- NaAuO2 (Cmcm), Mg substituting for Au, 1 in 8: HSE06 hybrid DFT calculated largest energy gap near the Fermi level 2.413 eV, calculated HOMO-LUMO gap 0.166 eV, net magnetic moment of the simulation cell (spin only) 1 Bohr magnetons, highest spin magnetic moment among all atomic sites 0.244 Bohr magnetons
- Mn2Pt6Ni (Fmmm), (001) surface, 11.6 Å film: DFT (PBEsol) (remark: not the ground state) net spin moment 0.92 μB per atom
- WMoCrC3 (P-6), Ti substituting for Cr, 1 in 6: HSE06 hybrid DFT density of states within about 0.4 eV of the Fermi energy 0.232 states/eV per atom
- rhombohedral platinum diselenide (R-3m), two-dimensional crystal, 3 ML: HSE06+D3 calculated lowest direct bandgap 1.671 eV